First-principles data

| compound | space group | system | theory | remark | result |
|---|---|---|---|---|---|
| HfTiNbN3 | Imm2 | - | PET-OMat-S (machine-learned potential) | without LO-TO splitting | highest phonon wavenumber at q = 0 (without LO–TO splitting) 589 cm⁻¹ |
| BaSr3F8 | Pm-3m | - | GGA-PBEsol | - | mean electronic dielectric constant ε∞ 2.321; long-wavelength index of refraction (isotropic average) 1.524; optical birefringence (extraordinary minus ordinary) 0.000 |
| chalcopyrite GaAgS2 | - | (110) surface plane, 4.1-Å-thick slab | r²SCAN | - | mean nearest-neighbour (NN) spacing 2.267 Å; film thickness measured between the outermost atomic centers 3.152 Å; smallest interatomic separation 2.196 Å |
| WSSe | P-6m2 | neutral missing Se atom, 24 atoms per supercell | PBE+D3(BJ) | - | mean outward displacement of first-shell atoms from the defect site -0.077 Å; max. displacement of host atoms 0.098 Å |
| CuRbBr3 | Pbcn | (010) surface plane, 18.3-Å-thick slab | LDA | not the ground state | electronic DOS in a window of about ±0.2 eV centered on the Fermi energy 0.718 states/eV per atom; max. atomic spin moment ms 0.001 μ_B |
| ordered Hf0.25Zr0.75O2 | I-42m | Zr-site Y (site 1 of 2), 1/6 substitution | SCAN | - | total spin moment ms of the cell 1 μ_B; max. atomic spin moment ms 0.116 μ_B |
| GaW4S8 | F-43m | - | GGA-PBE | - | C11 156.0 GPa; C12 70.07 GPa; C44 -0.11 GPa |
| SnMg2GeO6 | R3 | - | MACE-MPA-0 (machine-learned potential) | - | bulk elastic modulus 157 GPa |